Calculated properties

Task: estimate the PET-MAD-S 1.6+D3(BJ) (machine-learned potential) result for Te$_{2}$Se [R3m].
Answer: volume per atom 30.6 Å3/atom

Q: What does optPBE-vdW give for InGa$_{3}$P$_{3}$Sb [P3m1] (-0.8% (11$\bar{2}$0) biaxial strain)?
A: The volume per atom is 24.5 Å3/atom.

Q: What does DFT-LDA give for Cd$_{2}$PbZnSTe$_{3}$ [Amm2]?
A: The volume per atom is 28.1 Å3/atom.

Task: estimate the DFT (PBEsol) result for Al$_{2}$BP$_{3}$ [P3m1] (at 3 GPa).
Answer: volume per atom 17.0 Å3/atom

Task: estimate the PET-OMat-S (machine-learned potential) result for Hf3ZrSn2 [P-4m2].
Answer: volume per atom 22.7 Å3/atom

Task: estimate the HSE06 hybrid DFT result for Rb$_{2}$PtSe$_{2}$ [Immm] (+1.2% (100) biaxial strain).
Answer: volume per atom 30.4 Å3/atom

Task: estimate the MACE-MPA-0 (machine-learned potential) result for AuIrO$_{2}$ [P6$_{3}$/mmc].
Answer: volume per atom 13.5 Å3/atom

Task: estimate the optB88-vdW result for K2ZnSiS4 [I-4].
Answer: volume per atom 24.3 Å3/atom